Computed values

Within r²SCAN, rhombohedral B4 C1 O1 Ti4 [#160] is found to have an electrical resistivity at 300 K of 18.5 μΩ cm.
Within Boltzmann equation in r2SCAN, orthorhombic Be1 Ge1 N2 [#33] (temperature: 300) is found to have a lattice thermal conductivity (κxx + κyy + κzz)/3 at 300 K in r2SCAN of 67.7 W/mK, a 300 K lattice thermal conductivity (LTC) in the lowest-κ direction from r2SCAN Boltzmann transport calculations of 65.75 W/mK, a max/min LTC anisotropy at 300 K (DFT-r2SCAN + BTE) of 1.05, an average phonon linewidth-to-frequency ratio at 300 K from the Boltzmann transport equation with r2SCAN of 0.20 % and an off-diagonal fraction κOD/κL at 300 K (BTE, r2SCAN) of 0.00 %.
rhombohedral Bi1 Li2 S3 Sb1 Se1 [#160] was studied in r2SCAN+rVV10, where its total magnetic moment per atom equals 0.00 μB per atom.
Within r²SCAN, tetragonal Ba1 Na2 O1 [#129] is found to have an incompressibility of 16 GPa.
Within r2SCAN+rVV10, hexagonal Li3P is found to have an E_form of -0.79 eV/atom.
Within r2SCAN+rVV10, orthorhombic As3 In1 Sr3 [#62] is found to have an incompressibility of 42 GPa.
Y5Pd2Bi [I4/mcm] was studied in r²SCAN, where its total magnetic moment per atom equals 0.00 μB per atom.
Within Boltzmann equation in PET-MAD, on a structure that the potential relaxed and DFT didn't, orthorhombic Rb1 Sb9 Sn1 Sr10 [#45] (temperature: 300) is found to have a relative weight of the Wigner coherence term in κ_lat at 300 K (BTE with an ML interatomic potential) of 57.42 %, a relative contribution of four-phonon processes to the scattering of heat-carrying modes at 300 K, from the Boltzmann transport equation with a machine-learned potential of 11.8 %, a Λ50 at 300 K (phonon BTE, MLIP) of 12.0 nm, a κ_lat (a axis, 300 K, MLIP-BTE) of 0.37 W/mK, a κph,b (300 K, MLIP + BTE) of 0.34 W/mK and a κL along c at 300 K (MLIP-BTE) of 0.38 W/mK.
Within r²SCAN, ScZr4C4O [R3m] is found to have a total magnetic moment per atom of 0.00 μB per atom.
A (0001)-oriented surface of rhombohedral Br1 I1 Na4 Pb2 Sb2 [#160] was studied in r2SCAN+rVV10 (remark: may be polar), where its surface energy γ equals 0.42 J/m^2.
Within HSE, monoclinic B1 La1 N2 [#4] is found to have a calculated smallest direct gap of 2.93 eV.
orthorhombic B2 Mo4 Si1 Tc1 [#38] was studied in r²SCAN, where its relative width of the superconducting gap distribution on the Fermi surface in r2SCAN, with any spin-orbit coupling correction equals 21 %, its clean-limit London penetration depth (r2SCAN, with any spin-orbit correction) equals 66 nm, its r2SCAN superconducting coherence length in the clean limit, including any spin-orbit correction equals 34 nm, its λ × mean-squared phonon energy from r2SCAN (SOC correction included, if any) equals 526 meV² and its Allen-Dynes logarithmic average frequency ωln (r2SCAN, any SOC correction included) equals 21.4 meV.
Within r²SCAN, orthorhombic B1 Mg2 Rh2 [#64] is found to have a total magnetic moment per atom of 0.00 μB per atom.
Within r²SCAN, monoclinic Cd1 Ge1 In2 N4 [#7] is found to have an incompressibility of 149 GPa.
Within r²SCAN, Cd2TeO5 [Cmcm] is found to have an elastic shear modulus of 23 GPa and a Young's modulus E of 64 GPa.
Within HSE, orthorhombic As1 O12 P2 Rh3 [#63] is found to have a calculated energy band gap of 2.40 eV.
Within SCAN, Bi2Rh2O7 [Fd-3m] (remark: the magnetic order is undecided) is found to have a total magnetic moment per atom of 0.04 μB per atom.
Within r²SCAN, tetragonal Ag1 Ga1 Mg2 S4 [#121] is found to have a density of 3.33 g/cc, an energy above the lowest-energy combination of other phases of 12 meV atom⁻¹ and a cohesive energy per atom of 3.76 eV/atom.
rhombohedral NaN3 was studied in r2SCAN, at 300 K with vibrations, where its equilibrium volume at 300 K (r2SCAN + phonons) equals 14.90 Å^3/atom.
Within r²SCAN, rhombohedral Mg6 N1 Sc2 [#166] is found to have a mean atomic volume of 20.4 Å^3/atom.
Cs3AuSi4 [Pmmn] was studied in HSE, where its total magnetic moment per atom equals 0.00 μB per atom.
Within Meep, on r2SCAN+U with the gap of HSE06, hübnerite (MnWO4) (gap: HSE06, wavelength: 193, period: 100, width: 30, height: 125) is found to have a wire-grid PER at 193 nm of 56.1 dB and a wire grid polarizer transmission (193 nm) of 34 %.
Within r²SCAN, tetragonal Li5 Rh4 Sc4 Sn5 Ti1 Tl1 [#82] is found to have a mean atomic volume of 17.1 Å^3/atom.
Within r2SCAN+U, Nb3V2O6 [R3] is found to have a total magnetic moment per atom of 0.00 μB per atom.